Computed values

Within r²SCAN, orthorhombic Sm₃ReO₇ (Amm2) (at 600 kelvin) is found to have an isochoric heat capacity of 2.84 MJ/(m³ K).
monoclinic SrRuF₆ (C2) (at 300 kelvin) was studied in r²SCAN, where its isochoric heat capacity equals 2.25 MJ/(m³ K).